* gas-phase dissociative ionization e⁻ + MoMeCl5 → MoCl5⁺ + CH3 + 2 e⁻: ωB97M-V//ωB97X-D3(BJ) (remark: not checked against measurements) thermodynamic energy threshold E_thr at 0 K 9.78 eV
* the gas-phase dissociative ionization e⁻ + HfCp(OH)3 → HfCp(OH)2 + OH⁺ + 2 e⁻: PBE0-D3(BJ)//ωB97X-D3(BJ) (remark: not checked against measurements) thermodynamic energy threshold E_thr at 0 K 18.14 eV
* polar dissociation of an isolated GaH3(CO) molecule to GaH3⁻ and CO⁺ by electron impact: CCSD(T)//ωB97X-D3(BJ) (remark: not checked against measurements) thermodynamic energy threshold E_thr at 0 K 13.99 eV
* gas-phase dissociative ionization e⁻ + GeH3(vinyl) → GeH2(vinyl)⁺ + H + 2 e⁻: B2GP-PLYP-D3(BJ)//ωB97X-D3(BJ) (remark: not checked against measurements) thermodynamic energy threshold E_thr at 0 K 10.51 eV
* dipolar dissociation (DD) channel e⁻ + TiCl4(OH2) → Cl⁻ + [TiCl3(OH2)]⁺ + e⁻ (gas phase): B2GP-PLYP-D3(BJ)//ωB97X-D3(BJ) (remark: not checked against measurements) thermodynamic energy threshold E_thr at 0 K 7.27 eV
* gas-phase ion-pair formation e⁻ + SnMe3(SiCl3) → SnMe2(SiCl3)⁺ + CH3⁻ + e⁻: ωB97M-V//ωB97X-D3(BJ) (remark: not checked against measurements) thermodynamic energy threshold E_thr at 0 K 9.65 eV
* electron-induced cleavage of a free NbO(NH2)3 molecule into neutral NbO(NH2)2, the NH2⁺ fragment ion and 2 outgoing electrons: CCSD(T)//ωB97X-D3(BJ) (remark: not checked against measurements; some of this molecule's thresholds have a large triples correction; a structure keeps a stray imaginary mode) thermodynamic energy threshold E_thr at 0 K 15.15 eV
* gas-phase dissociative electron attachment e⁻ + RhCp(PF3) → RhCp⁻ + PF3: B2GP-PLYP-D3(BJ)//ωB97X-D3(BJ) (remark: not checked against measurements; a ground state's spin is unsure) thermodynamic energy threshold E_thr at 0 K 1.67 eV
* the gas-phase dissociative electron attachment e⁻ + TaF5(C2H4) → TaF4(C2H4)⁻ + F: PBE0-D3(BJ)//ωB97X-D3(BJ) (remark: not checked against measurements) thermodynamic energy threshold E_thr at 0 K 2.87 eV
* dissociative electron ionisation of an isolated TaH2Cl molecule into TaHCl⁺, atomic hydrogen and 2 outgoing electrons: ωB97M-V//ωB97X-D3(BJ) (remark: not checked against measurements) thermodynamic energy threshold E_thr at 0 K 10.71 eV
* gas-phase dissociative electron attachment e⁻ + SnF4(OMe2) → SnF4⁻ + Me2O: ωB97M-V//ωB97X-D3(BJ) (remark: not checked against measurements) thermodynamic energy threshold E_thr at 0 K -1.56 eV
* electron-induced heterolytic cleavage of gas-phase Nb(OH) into the Nb cation and the OH anion: CCSD(T)//ωB97X-D3(BJ) (remark: not checked against measurements; an atom's spin-orbit lowering may be too small) thermodynamic energy threshold E_thr at 0 K 9.77 eV
* dissociative (e,2e) reaction of gas-phase HNCO leading to neutral NCO and the H⁺ ion, parent molecule: isocyanic acid: CCSD(T)//ωB97X-D3(BJ) thermodynamic energy threshold E_thr at 0 K 18.32 eV
* I atom loss on electron ionization of gaseous RhI4 leaving a rearranged RhI3⁺ cation and 2 free electrons: B2GP-PLYP-D3(BJ)//ωB97X-D3(BJ) (remark: not checked against measurements; a ground state's spin is unsure) thermodynamic energy threshold E_thr at 0 K 10.58 eV
* the gas-phase dissociative electron attachment e⁻ + InHF → InF + H⁻: PBE0-D3(BJ)//ωB97X-D3(BJ) (remark: not checked against measurements) thermodynamic energy threshold E_thr at 0 K 0.12 eV
* H-loss channel forming GaH2⁻ in DEA to gaseous GaH3: CCSD(T)//ωB97X-D3(BJ) (remark: not checked against measurements) thermodynamic energy threshold E_thr at 0 K 2.25 eV